First-principles data

With HSEsol, we obtain for MgCdZnO3 (No. 160) a frequency of the lowest Γ-point optical mode (negative values denote imaginary frequencies) of 58.99 cm^-1.